Task: estimate the DFT (r2SCAN) result for In3Sc5 (Cmmm, no. 65) (remark: doubtful: it includes the strain energy of another functional's geometry).
Answer: energy relative to the P4/mmm phase -10.00 meV atom⁻¹